Calculated properties

Compound & Case & Theory & sum of the atomic-sphere magnetic moments of the departing fragment at 14.5 fs [μB] & sum of the atomic-sphere magnetic moments of the departing fragment at 28.95 fs [μB] & sum of the atomic-sphere magnetic moments of the departing fragment at 41.56 fs [μB] & sum of the atomic-sphere magnetic moments of the departing fragment at 57.33 fs [μB] & sum of the atomic-sphere magnetic moments of the departing fragment at 76.38 fs [μB] & sum of the atomic-sphere magnetic moments of the departing fragment at 94.59 fs [μB] \\
\hline
reconstruction of clean monoclinic HfO$_{2}$(001) in which 2 Br were then put in place of O at 0.9 per nm² & recoil ejection of HfBr from the surface, kick along the outward normal to the group HfBr as a whole with ligands that it shared with its neighbours, which has 5 Hf-O and 2 Br-Hf bonds to the surface and whose Hf lies 1.92 Å below the highest atom, 1.06 nm² cell at 0 K, one trajectory after a recoil of 20.49 eV, the departing fragment being the kicked atoms with any ligands that hung on them, less any that have broken away & r2SCAN molecular dynamics & 0.00 & 0.00 & 0.00 & 0.00 & 0.00 & 0.00 \\